## CoNiSi2(001) slab [P21], 13.4 Å film
PBE results
work function: 4.75 eV

## NiRu(11-20) slab [R-3m], 5.2 Å film
CHGNet 0.3.0 (machine-learned potential) results
surface energy: 1.89 J/m²

## FeNiPt2(110) slab [Pmmm], 4.3 Å film
PBEsol results
net magnetic moment: 1.16 μB per atom

## beta-TeO2 [Pbca], sheet, 2 layers
PBEsol+D3(BJ) results
mean electron effective mass: 0.49 electron masses

## Mg2Zn2SeTe3 [Pm]
PET-OMAD-S (machine-learned potential) results
formation energy: -0.64 eV per atom

## PbS2Sn [P21/m], 2D slab, 3 layers
LDA results
remark: doubtful: the cells may differ in a second way, such as a distortion that only some of them made, so their differences needn't come from the stated change
mean electron effective mass: 0.23 electron masses

## AlGaIn3N6Sc [Cm]
LDA results
remark: doubtful: it includes the strain energy of another functional's geometry
energy of mixing from ScIn3Al2N6 and ScIn3Ga2N6 in the Cm structure: -0.105 meV/atom

## AlMgO4Sc(11-20) slab [R3m], 8.1 Å film
optB88-vdW results
remark: doubtful: it includes the strain energy of another functional's geometry
surface energy: 1.59 J/m²